Q: What does r2SCAN+rVV10 give for Cs<sub>8</sub>Br<sub>4</sub>Cl<sub>3</sub> (C2/m)?
A: The volume is 47.9 Å³/atom.

Task: estimate the r2SCAN result for SrLaZn (I4mm).
Answer: volume 34.3 Å³/atom

Task: estimate the r2SCAN+rVV10 result for CaIn<sub>2</sub>PaTe<sub>4</sub> (P2/m).
Answer: volume 34.5 Å³/atom

Q: What does r2SCAN give for SrNiN (P4<sub>2</sub>/mmc)?
A: The volume is 16.6 Å³/atom.